DFT results

r2SCAN+rVV10 gives the (110) surface of Al4As2S3 (Cmc21) a VBM depth below vacuum of 6.3 eV.
DFT-r2SCAN gives the (0001) surface of KBiO3 (P6322) a VBM depth below vacuum of 4.7 eV.
DFT-r2SCAN gives a (131) slab of scandium hafnium nitride Sc₂Hf₃N₆ (C2/m) a VBM depth below vacuum of 4.2 eV.
r2SCAN+rVV10 predicts that Ca₄As₂O(100) (I4̄2d) has a VBM depth below vacuum of 3.4 eV.
DFT-r2SCAN gives NaMgZnAlTe₄(010) (Pc) a VBM depth below vacuum of 5.4 eV.
DFT-r2SCAN gives beta-lithium nitride(101̄0) a VBM depth below vacuum of 2.6 eV.
DFT-PBEsol predicts that NaSr₄O₄F(310) (I4/m) has a VBM depth below vacuum of 3.6 eV.
DFT-r2SCAN predicts that a (100) slab of lithium magnesium nickel oxide Li₂MgNi₃O₈ (P4₃32) (ISPIN = 1) has a VBM depth below vacuum of 6.0 eV.
r2SCAN+rVV10 gives the (010) surface of BiAlSe3 (Ama2) a VBM depth below vacuum of 6.1 eV.
DFT-r2SCAN predicts that the (10-1) surface of Sn3Ge5S12 (P21) has a VBM depth below vacuum of 5.9 eV.
DFT-r2SCAN predicts that the (0001) surface of CeThO4 (R-3m) has a VBM depth below vacuum of 6.3 eV.
r2SCAN+rVV10 predicts that a (110) slab of LiNO₃ (lithium nitrate) (P4₃32) has a VBM depth below vacuum of 7.0 eV.
DFT-PBEsol predicts that a (130) slab of yttrium hafnium nitride YHf₃N₅ (Cmcm) has a VBM depth below vacuum of 3.6 eV.
DFT-r2SCAN predicts that ordered In₀.₂Ga₀.₈N(120) (I4̄) has a VBM depth below vacuum of 5.7 eV.
r2SCAN+rVV10 gives a (101̄4) slab of potassium tantalum nitride KTaN₂ (R3̄m) a VBM depth below vacuum of 3.3 eV.
DFT-r2SCAN predicts that Ge₂S₃(0001) (P3̄1m) has a VBM depth below vacuum of 6.7 eV.
r2SCAN+rVV10 gives a (110) slab of lead cadmium bromide PbCdBr₄ (I4₁/a) a VBM depth below vacuum of 7.1 eV.
DFT-r2SCAN predicts that a (101̄0) slab of VS (vanadium monosulfide) (P6₃/mmc) has a VBM depth below vacuum of 4.9 eV.
DFT-r2SCAN predicts that MgAl₂Si₂O₈(120) (Cmce) has a VBM depth below vacuum of 6.7 eV.
r2SCAN+rVV10 predicts that ScZrRh₂SbTe(112) (P4̄m2) has a VBM depth below vacuum of 4.0 eV.
r2SCAN+rVV10 gives the (010) surface of TiGeTe4 (Cmc21) a VBM depth below vacuum of 4.8 eV.
r2SCAN+rVV10 predicts that the (001) surface of AgHgTeI (Pmma) has a VBM depth below vacuum of 6.0 eV.
DFT-r2SCAN gives the (010) surface of LiCa6LaTi8O24 (Pm) a VBM depth below vacuum of 5.0 eV.
r2SCAN+rVV10 predicts that a (010) slab of bismuth gallium sulfide BiGaS₃ (Ama2) has a VBM depth below vacuum of 6.5 eV.